Calculated properties

Task: estimate the r²SCAN+rVV10 result for a 6-atom W cluster on graphene (lowest flat-lying form).
Answer: shortest W-W distance in the cluster 2.26 Å, nearest-neighbor distance to a surface C atom 2.14 Å, net Bader charge of the cluster 2.27 e, cluster-projected net spin moment, Hirshfeld scheme 2.6 μB and E_adh, frozen free-cluster reference (positive = bound) 3.44 eV